Calculated properties

a photodiode's simulation (drift-diffusion, with HSE06's gap and AMSET on r²SCAN's bands) run on Ge3O3N2 in Pbam, wavelength: 248, thickness: 2000, diameter: 50, bias: 3, gap: HSE06, bands: semilocal finished: PD bandwidth = 4.79 GHz, quantum efficiency at a wavelength of 248 nm = 100 %, bandwidth × quantum efficiency = 4.79 GHz, saturation photocurrent density = 476.4 A/cm²